Within RPBE, interstitial H at the (103)[010] symmetric tilt grain boundary in C11b MoSi2 (one solute atom per 0.99 nm²) (remark: not checked against measurements) is found to have a segregation energy at the most stable site, relative to an interstitial site in bulk MoSi2 (negative = favourable) of -0.02 eV. CN* on Si-terminated IrSi(011) (setting with b < a < c) was studied in RPBE//rev-vdW-DF2 (remark: the same calculation in rev-vdW-DF2 missed its lab check), where its energy of formation from CH4(g), NH3(g) and H2(g) equals 2.85 eV.